DFT results

tetragonal TaPd2Au [I4/mmm, No. 139]
functional: HISS
calculated bandgap energy: 0.00 eV

triclinic Sr2Pb4O4BrCl3 [P1, No. 1], ε_biax = -1% in the (001) plane
functional: r²SCAN+rVV10
maximum first-shell Cl–neighbour separation r_max: 2.887 Å
εzz (z normal to the (001) plane): 0.648 %

tetragonal In3P2As [I4/mmm, No. 139]
functional: PET-OMat-S (machine-learned potential)
Voigt–Reuss–Hill shear modulus: 27.80 GPa
polycrystalline Young's modulus (Hill): 72.35 GPa
elastic stiffness constant C11: 98.18 GPa
elastic stiffness constant C12: 58.78 GPa
elastic stiffness constant C13: 26.15 GPa
elastic stiffness constant C33: 127.4 GPa

triclinic C12H12N2Te2 [P-1, No. 2]
functional: rVV10
hole effective mass mh* harmonically averaged over directions: 1.107 m₀

PtSn [Pm-3m]
functional: LDA
density of states N(E) averaged over approximately EF ± 0.2 eV: 0.522 states/eV per atom
⟨vF⟩: 7.462 10⁵ m/s

WSi2 [Pnma], -0.8% biaxial strain in the (001) plane
functional: r²SCAN
maximum first-shell Si–neighbour separation r_max: 2.933 Å
εzz (z normal to the (001) plane): 0.340 %

triclinic Co2PtCu4 [P1, No. 1]
functional: GGA-PBEsol
formation energy from the elements: 0.05 eV per atom

monoclinic NiPtBi3 [P2_1/m, No. 11], under uniaxial strain of +0.75% in the [001] direction
functional: SG4
density of states N(E) averaged over approximately EF ± 0.2 eV: 0.506 states/eV per atom